{"compound": "Cu2CdSiS3Se", "space_group": "Cm", "system": "(010) surface, 7.7 Å film", "method": "HSE06", "mean distance to the nearest neighbour [Å]": 2.220, "distance between the film's outermost nuclei [Å]": 7.835, "shortest distance between two atoms [Å]": 2.059}
{"compound": "Ti₄AlGeN₂(11-20)", "space_group": "P-6m2, no. 187", "system": "slab thickness = 7.4 Å", "method": "r2SCAN", "mean distance to the nearest neighbour [Å]": 2.176, "distance between the film's outermost nuclei [Å]": 6.179, "shortest distance between two atoms [Å]": 1.936}
{"compound": "CrRu₃(0001)", "space_group": "P6₃/mmc, no. 194", "system": "slab thickness = 4.2 Å", "method": "PBEsol", "mean distance to the nearest neighbour [Å]": 2.403, "distance between the film's outermost nuclei [Å]": 1.957, "shortest distance between two atoms [Å]": 2.403}
{"compound": "Ti₈Ir₂Ga(110)", "space_group": "C2/m, no. 12", "system": "slab thickness = 8.2 Å", "method": "r2SCAN", "mean distance to the nearest neighbour [Å]": 2.553, "distance between the film's outermost nuclei [Å]": 7.744, "shortest distance between two atoms [Å]": 2.421}
{"compound": "LaAu3Ge", "space_group": "Cm", "system": "(010) surface, 9.7 Å film", "method": "PBEsol", "mean distance to the nearest neighbour [Å]": 2.656, "distance between the film's outermost nuclei [Å]": 8.724, "shortest distance between two atoms [Å]": 2.440}
{"compound": "HfZrW₂C₄(010)", "space_group": "C2/m, no. 12", "system": "slab thickness = 7.9 Å", "method": "r2SCAN", "mean distance to the nearest neighbour [Å]": 2.109, "distance between the film's outermost nuclei [Å]": 6.406, "shortest distance between two atoms [Å]": 1.998}
{"compound": "wurtzite cadmium telluride(10-10)", "space_group": "P6₃mc, no. 186", "system": "slab thickness = 15.8 Å", "method": "r2SCAN", "mean distance to the nearest neighbour [Å]": 2.803, "distance between the film's outermost nuclei [Å]": 13.90, "shortest distance between two atoms [Å]": 2.719}
{"compound": "CrPt₃(0001)", "space_group": "P6₃/mmc, no. 194", "system": "slab thickness = 11.2 Å", "method": "r2SCAN", "mean distance to the nearest neighbour [Å]": 2.729, "distance between the film's outermost nuclei [Å]": 9.124, "shortest distance between two atoms [Å]": 2.705}
{"compound": "SrN₆(010)", "space_group": "Fddd, no. 70", "system": "slab thickness = 14.4 Å", "method": "HSE06", "mean distance to the nearest neighbour [Å]": 1.376, "distance between the film's outermost nuclei [Å]": 12.89, "shortest distance between two atoms [Å]": 1.154}
{"compound": "MgSc₅Ir₄(110)", "space_group": "P4/mmm, no. 123", "system": "slab thickness = 4.4 Å", "method": "r2SCAN", "mean distance to the nearest neighbour [Å]": 2.669, "distance between the film's outermost nuclei [Å]": 2.390, "shortest distance between two atoms [Å]": 2.585}
{"compound": "Ta₂RuCoSi₂(11-20)", "space_group": "R-3m, no. 166", "system": "slab thickness = 7.8 Å", "method": "r2SCAN", "mean distance to the nearest neighbour [Å]": 2.408, "distance between the film's outermost nuclei [Å]": 5.857, "shortest distance between two atoms [Å]": 2.342}
{"compound": "TiV₃(100)", "space_group": "P4/nmm, no. 129", "system": "slab thickness = 6.0 Å", "method": "r2SCAN", "mean distance to the nearest neighbour [Å]": 2.505, "distance between the film's outermost nuclei [Å]": 4.518, "shortest distance between two atoms [Å]": 2.390}